Simulation summary

Task: estimate the r²SCAN+rVV10 result for CaF₂(111) grown on trigonal La₂O₃(0001).
Answer: work of separation W_sep 1.46 J m-2, shortest distance across the interface 2.43 Å and interfacial dipole 0.601 eV

Q: What does r²SCAN+rVV10 give for TaBO₄(100) grown on NbBO₄(100)?
A: The work of separation W_sep is 3.24 J m-2, the shortest distance across the interface is 2.04 Å and the interfacial dipole is 0.0620 eV.

Q: What does r²SCAN+rVV10 give for CsICl₂(112̄0) grown on Ge₂As₂Te₅(0001)?
A: The work of separation W_sep is 0.245 J m-2, the shortest distance across the interface is 3.88 Å and the interfacial dipole is -0.0507 eV.

Q: What does r²SCAN+rVV10 give for BaF₂(111) grown on LaVO₄(001)?
A: The work of separation W_sep is 0.825 J m-2, the shortest distance across the interface is 2.26 Å and the interfacial dipole is -0.410 eV.

Q: What does r²SCAN+rVV10 give for the Au(001)/YOF(0001) interface (remark: this method failed a lab check: a work of adhesion's change between two substrates)?
A: The work of separation W_sep is 0.460 J m-2, the work of adhesion (limited to the metal's work of cohesion) is 0.464 J m-2 and the contact angle θ is 132 degrees.

Task: estimate the r²SCAN+rVV10 result for P42/mnm RuO2(100) on Fm-3m Li2Te(110), fit 4 (remark: this method failed a lab check: work of separation).
Answer: work of separation W_sep 1.33 J m-2

Q: What does r²SCAN+rVV10 give for LaOCl(001) grown on PbS(100)?
A: The work of separation W_sep is 0.424 J m-2, the shortest distance across the interface is 2.99 Å and the interfacial dipole is 0.246 eV.

Task: estimate the r²SCAN+rVV10 result for Li₂S(111) grown on tetragonal PbTiO₃(100), lattice match 2.
Answer: work of separation W_sep 0.850 J m-2, shortest distance across the interface 1.91 Å and interfacial dipole -0.929 eV

Q: What does r²SCAN+rVV10 give for Cu(111) grown on ZnSb₂O₆(100) (remark: this method failed a lab check: work of separation)?
A: The work of separation W_sep is 1.64 J m-2.

Q: What does r²SCAN+rVV10 give for Fm-3m Au(111) on Cmcm VB(111)?
A: The work of separation W_sep is 3.04 J m-2, the shortest distance across the interface is 2.14 Å and the contact potential difference Φ(Au) − Φ(VB) is 0.527 eV.

Task: estimate the r²SCAN+rVV10 result for Mg(0001) grown on Li(110).
Answer: work of separation W_sep 1.18 J m-2, shortest distance across the interface 2.79 Å and contact potential difference Φ(Mg) − Φ(Li) 0.598 eV

Q: What does r²SCAN+rVV10 give for t-ZrO₂(001) grown on BiGaO₃(100), lattice match 2?
A: The work of separation W_sep is 1.92 J m-2, the shortest distance across the interface is 2.18 Å and the interfacial dipole is 2.09 eV.

Q: What does r²SCAN+rVV10 give for R-3m PtCoO2(0001) on I4/mmm In(101)?
A: The work of separation W_sep is 4.27 J m-2, the shortest distance across the interface is 2.52 Å and the contact potential difference Φ(PtCoO₂) − Φ(In) is 1.13 eV.

Task: estimate the r²SCAN+rVV10 result for Ag(111) grown on Rb₂Te(111) (remark: this method failed a lab check: work of separation).
Answer: work of separation W_sep 0.412 J m-2

Task: estimate the r²SCAN+rVV10 result for KI(100) grown on GeAsSe(001).
Answer: work of separation W_sep 0.215 J m-2, shortest distance across the interface 3.77 Å and interfacial dipole -0.133 eV

Task: estimate the r²SCAN+rVV10 result for AlAs(110) grown on ScAlN₂(110) [wurtzite (10-10)].
Answer: work of separation W_sep 1.26 J m-2, shortest distance across the interface 1.88 Å and interfacial dipole 2.02 eV